Simulation summary

r2SCAN predicts that a (10$\bar{1}$0) slab of Sc$_{3}$O (R$\bar{3}$c) (6.4-Å-thick slab) has a DOS near E$_{F}$ (about ±0.2 eV) of 0.997 states/eV per atom. r2SCAN gives PtPd4Se8 (R-3m) a unit cell dimension a of 7.405 Å and a unit-cell edge length c of 18.13 Å. r2SCAN+rVV10 gives a (010) slab of WVO$_{4}$ (Pmn2$_{1}$) (9.4-Å-thick slab) a DOS near E$_{F}$ (about ±0.2 eV) of 0.398 states/eV per atom, a near-E$_{F}$ spin polarization of 78.89 % and a largest local magnetic moment (spin contribution) of 1.800 μ_B. r2SCAN+SOC gives a (101) slab of Ru$_{2}$IrSi$_{3}$ (P4/mmm) (11.2-Å-thick slab) a DOS near E$_{F}$ (about ±0.2 eV) of 0.260 states/eV per atom. r2SCAN+rVV10 gives Fe on the Co site in Ba$_{2}$CoPtO$_{6}$ (Fm$\bar{3}$m) (substituted fraction x = 1/4) (remark: not the ground state) a DOS near E$_{F}$ (about ±0.4 eV) of 0.428 states/eV per atom, a near-E$_{F}$ spin polarization of -80.25 %, a net spin magnetization integrated over the cell of 21 μ_B and a largest local magnetic moment (spin contribution) of 3.905 μ_B. EAM (force field) predicts that the (001) surface of Fe3Co4 (I4/mmm) (9.8 Å film) has a surface energy γ of 2.15 J m⁻². rev-vdW-DF2 gives a two-dimensional (2D) nanosheet of SnGeS$_{2}$Se$_{2}$ (P2$_{1}$/m) (3 monolayers) a theoretical E$_{g}$^dir of 0.405 eV. r2SCAN+D3(BJ) predicts that As4O2Se3S (Cm) has a m$_{h}$* (harmonic average over directions) of 0.660 m_e.